Q: What does DFT-PBE give for LuRuB$_4$ (Cmmm, no. 65)?
A: The energy of formation is -0.63 eV per atom.

Q: What does DFT-r2SCAN give for K$_3$SrGaSn$_3$ (Cc, no. 9)?
A: The energy of formation is -0.38 eV per atom.

Q: What does DFT-r2SCAN give for CsK$_2$ (P6$_3$/mmc, no. 194)?
A: The energy of formation is 0.00 eV per atom.

Q: What does DFT-r2SCAN give for U$_2$IrGe$_2$ (C2/m, no. 12)?
A: The energy of formation is -0.60 eV per atom.

Q: What does DFT-PBE give for Cs2ZrBi2 (Ibam)?
A: The energy of formation is -0.38 eV per atom.

Q: What does r²SCAN+rVV10 give for UMnC$_2$ (Pnma, no. 62)?
A: The energy of formation is -0.19 eV per atom.

Q: What does DFT-r2SCAN give for Ra$_3$Pr$_4$O$_9$ (R3, no. 146)?
A: The energy of formation is -3.19 eV per atom.

Task: estimate the DFT-PBE result for CaY$_2$Ni$_3$Sb$_3$ (P3m1, no. 156).
Answer: energy of formation -0.79 eV per atom

Task: estimate the r²SCAN+rVV10 result for RbBiCo$_2$O$_6$ (P312, no. 149) (without spin polarization).
Answer: energy of formation -1.35 eV per atom

Q: What does DFT-r2SCAN give for Th$_2$AlAs (Pmmn, no. 59) (without spin polarization)?
A: The energy of formation is -0.96 eV per atom.

Task: estimate the DFT-r2SCAN result for Na$_3$PdSb (P2$_1$3, no. 198).
Answer: energy of formation -0.37 eV per atom

Task: estimate the r²SCAN+rVV10 result for NaTlS (R$\bar{3}$m, no. 166).
Answer: energy of formation -0.81 eV per atom

Q: What does DFT-r2SCAN give for Ca6MgNiSn (Immm) (no spin)?
A: The energy of formation is -0.22 eV per atom.

Task: estimate the r²SCAN+U result for LiHgMoF$_6$ (P$\bar{3}$1c, no. 163).
Answer: energy of formation -2.48 eV per atom

Q: What does DFT-r2SCAN give for Cs$_2$HgMnCl$_6$ (P4/mmm, no. 123)?
A: The energy of formation is -1.69 eV per atom.

Q: What does DFT-HSE06 give for LiB3O5 (Amm2)?
A: The energy of formation is -2.35 eV per atom.
In experiments on Li2B6O10 (Pna21), the formation enthalpy is -1113.7 kcal/mol (polycrystal, 298 K, solution calorimetry).

Task: estimate the r²SCAN+U result for CsNiCrBr$_6$ (F$\bar{4}$3m, no. 216).
Answer: energy of formation -0.93 eV per atom

Q: What does DFT-r2SCAN give for CeTh$_3$O$_8$ (Cmmm, no. 65)?
A: The energy of formation is -4.07 eV per atom.

Task: estimate the r²SCAN+U result for elpasolite K$_2$NaNiF$_6$.
Answer: energy of formation -2.66 eV per atom

Task: estimate the DFT-HSE06 result for calcium niobium oxynitride (CaNbO$_2$N) (Pmc2$_1$, no. 26).
Answer: energy of formation -2.36 eV per atom

Q: What does r²SCAN+U give for Ba$_2$CoNbO$_6$ (Fm$\bar{3}$m, no. 225) (without spin polarization)?
A: The energy of formation is -2.74 eV per atom.

Q: What does DFT-PBE give for tribarium diarsenide (Ba$_3$As$_2$) (P$\bar{3}$m1, no. 164)?
A: The energy of formation is -1.08 eV per atom.

Task: estimate the PBE0 result for Rb$_2$PoF$_6$ (Fm$\bar{3}$m, no. 225).
Answer: energy of formation -2.52 eV per atom

Task: estimate the DFT-r2SCAN result for vanadium(II) oxide (VO) (P6$_3$/mmc, no. 194).
Answer: energy of formation -2.22 eV per atom
When VO (face-centred cubic, Fm-3m) is measured, the formation enthalpy is -431.8 kJ/mol (298 K).